{"formula": "ordered CsMg0.5Cd0.5AgS2", "sg": "No. 21", "xc": "MGGAC", "remark": "doubtful", "hole mass (harmonic mean over directions) [m_e]": 1.069}
{"formula": "Ag2Sb2MnSe6", "sg": "No. 5", "case": "C2 ordering, 67% unlike pairs", "xc": "DFT-PBEsol", "net moment [μB/atom]": 0.30}
{"formula": "GeC", "sg": "No. 156", "xc": "hybrid DFT (HSE06)", "calculated band gap [eV]": 2.74}
{"formula": "AuBi", "sg": "P21/m", "xc": "DFT-PBEsol", "calculated band gap [eV]": 0.00}